With DFT-LDA, we obtain for CuBiTe (space group C2/c) (on the lattice of AuBiTe) (remark: doubtful: it relaxed to a cell whose proportions differ from the given one's by over 8%) a calculated Eg of 0.00 eV.
Calculations on YCu2BiO2Se2 (space group Cmm2) (P4mm order) with GGA-PBEsol yield a cell volume per atom of 16.3 Å3/atom.
With LAK, we obtain for KBiSeTe (space group R3m) a formation energy per atom of -0.75 eV/atom.
Calculations on ordered Si2Se2.5S0.5 (space group C2/m) with MS-B86bl (remark: doubtful: it includes the strain energy of another functional's geometry) yield a formation energy per atom of -0.04 eV/atom.
Calculations on Cu2InGa4 (space group C2/m) (-3% biaxial strain in the (100) plane) with r²SCAN yield a lattice constant a of 8.498 angstrom, a b of 4.953 angstrom, a unit-cell parameter c of 5.941 angstrom, a calculated density of 7.401 g/cm3, a nearest-neighbor distance averaged over all atoms of 2.521 angstrom and a shortest Ga–neighbor distance in the first coordination shell of 2.465 angstrom.
With GGA-PBEsol, we obtain for SrO6Br2 (space group C2/c) (remark: doubtful: two programs disagree under PBEsol) an effective mass of electrons of 1.15 m₀.
With r²SCAN, we obtain for wurtzite GeC a cell volume per atom of 11.9 Å3/atom.
With r²SCAN, we obtain for CoTa (space group Pm-3m) (remark: not the ground state) a cell volume per atom of 14.5 Å3/atom.
With HSE, we obtain for Ag2CdSiSTe3 (space group P1) (P1 order with 50% unlike pairs) a calculated density of 5.484 g/cm3, a nearest-neighbor distance averaged over all atoms of 2.465 angstrom, a lattice constant a of 7.499 angstrom, a b of 7.522 angstrom and a unit-cell parameter c of 8.707 angstrom.
Calculations on KSnBi (space group P63mc) with DFT-LDA (remark: without LO-TO splitting) yield a maximum zone-center phonon frequency (no LO-TO splitting) of 157 cm-1.
With r²SCAN, we obtain for ZnCN2 (space group P6_3/mmc) a calculated density of 4.127 g/cm3, a nearest-neighbor distance averaged over all atoms of 1.463 angstrom, a lattice constant a of 3.238 angstrom, a unit-cell parameter c of 9.343 angstrom and an average distance from the Zn site to its 6 nearest neighbors of 2.174 angstrom.
With GGA-PBEsol, we obtain for Rb2CsNbO4 (space group I-42m) a modulus of rigidity (Hill average) of 7.20 GPa, a VRH Young's modulus of 19.92 GPa, an elastic constant C11 of 47.43 GPa, an elastic constant C12 of 23.59 GPa and an elastic constant C13 of 27.23 GPa.